Calculated properties

compound & symmetry & case & theory & remark & result \\
\hline
MgAl2O4 spinel & Fd-3m & Zr on Mg's site & DFT-HSE06 & a further charge may be stable & highest stable charge 2 e; lowest stable charge 0.00 e \\
zircon (ZrSiO4) & - & Si-site Re (Re_Si) & DD-RSH-CAM & a further charge may be stable & highest stable charge 3 e \\